DFT-HSE06 predicts that the (10-11) face of rhombohedral Mg4Au2In in #166 (t_film = 4.0 Å) (remark: doubtful) has a work function of 3.22 eV.
DFT-r2SCAN predicts that a (001) film of MgZrN2 (~11 Å slab cut parallel to the {11-20} planes of the hexagonal parent structure) has an ionization potential of 3.71 eV.
DFT-PBEsol gives a zinc-for-magnesium substitution (Zn_Mg) in monoclinic MgRh3B in #5 (1 out of 6) a substitution energy of 0.60 eV.
DFT-HSE06 predicts that a neutral vacancy on the aluminum sublattice (V_Al) in cubic Ti6Al2O in #225 (36-atom supercell) has a calculated gap between filled and empty levels of 0.000 eV.
DFT-PBEsol predicts that the (1 1 0) face of tetragonal HfTi3Cu2 in #99 (t_film = 8.4 Å) has a work function of 4.04 eV.
DFT-PBEsol gives the (1 1 0) face of monoclinic Ge2Si3 in #15 (4.7 Å slab, dangling bonds saturated with H) an ionization potential of 5.29 eV.
SCAN+rVV10 gives the (0 1 0) face of orthorhombic TaIr2 in #65 (t_film = 18.0 Å) (remark: doubtful: it includes the strain energy of another functional's geometry) a surface energy of 3.70 J/m².
HSE06@PBE predicts that orthorhombic MgHf2O5 in #63 has a calculated band gap of 6.55 eV.